DFT results

N2O adsorbate on the Mo(110) slab with a pre-existing adlayer of 2.3 Cp rings/nm², simulation cell of 1.75 nm² in the surface plane by rev-vdW-DF2 (remark: this method missed its lab check on clean surfaces; an adsorbed state may be short-lived; it may split as it lands) -> E_ads (negative if bound) -3.26 eV
aminated monoclinic HfO2(001) slab with 3.8 NH2 and 3.8 OH per nm², both in bridge sites, surface Hf atom (bonded to 5 O and N, and to Cl of the adsorbate; 1.2 Å below the adsorbate-free surface's top heavy atom) beside reacted HCl (split into Cl (on Hf) and H (on O)), adsorbed at an areal density of 0.95/nm² by PBEsol ΔSCF on r2SCAN+rVV10 geometries (remark: its lab check passed, but had no case like this; the surface is metastable, as it has a lower form; other products may be lower; less sure for a transition metal in a compound) -> hafnium 4f7/2 core-electron binding energy shift (ΔCEBE) from the same level in the substrate 0.17 eV
alpha-quartz O2Si, hafnium-copper pair (Hf_Si–Cu_i), charge +2, spin 1/2, about C1 symmetry, nucleus: O with 1 Si at 1.67 Å, 1 Cu at 1.89 Å and 1 Hf at 2.02 Å, 1.89 Å from the atom with the most spin by PBEsol on HSE06 geometries -> Fermi contact hyperfine coupling a_iso of ¹⁷O -23.7 MHz, anisotropic ¹⁷O hyperfine coupling constant b (A∥ = a + 2b) -15.9 MHz, CQ(¹⁷O) 4.54 MHz, atomic spin population (Voronoi partitioning) 0.093 electrons
HCHO* → HCO* + H* step on an Ru(0001) slab with 1.9 chd per nm² already adsorbed, 1.59 nm² cell, chd: 1,3-cyclohexadiene by harmonic transition-state theory on optB88-vdW//rev-vdW-DF2 (remark: the same calculation in rev-vdW-DF2 missed its lab check on clean surfaces' barriers; any barrier to entering the layer is left out) -> log10(reaction probability per collision from the gas) at 300 °C, site blocking by the layer ignored 0.0
Al(C2H5)F* → Al(C2H5)* + F* on the Al-terminated Ni2Al3(10-11) surface by rev-vdW-DF2 (remark: this method puts whole depositions too far uphill) -> ΔEr (each adsorbed species calculated separately) -0.28 eV
hydroxylated α-Al2O3(0001) with bridging OH at 15.3 per nm², one impact of a neutral 25 eV Ar atom, θi = 0°, b = 1.44 Å from H at +0.8 Å and 0.95 Å from O at 0 Å relative to the top, T_slab = 0 K by r2SCAN molecular dynamics (remark: one trajectory, not a mean) -> maximum depth d_max of Ar below the topmost host atom (negative above it) 0.80 Å, minimum projectile–Al separation during the impact 2.36 Å, minimum projectile–H separation during the impact 1.53 Å, minimum projectile–O separation during the impact 1.76 Å
a-InGaZnO (In:Ga:Zn = 1:4:1), O atom (bonded to 3 Ga; 3.45 Å from the defect) at interstitial H (charge +1; as a hydroxyl; nearest metals Ga at 2.3 Å, Zn at 2.4 Å, Zn at 2.4 Å, Ga at 2.7 Å and Ga at 3.0 Å) by LAK on r2SCAN geometries (remark: such values missed their lab check; a learned potential made the glass) -> electric quadrupole coupling constant C_Q of the O-17 nucleus 5.25 MHz
the third intermediate in the aqueous cleavage of the Si-N bond of SiF2-NH in the ring SiF2NH(SiH2NH)3 (a cluster model of silicon nitride) by water (helped by H3PO4), 3 further explicit waters, etchant at 1 mol/L, associative path; at this point: adduct by ωB97M-V/SMD//B3LYP-D4 -> Wiberg bond order (WBO) of the silicon–nitrogen bond to the leaving group 0.44, IAO net charge q(Si) of the central atom 1.85 e, IAO charge on the leaving N -0.93 e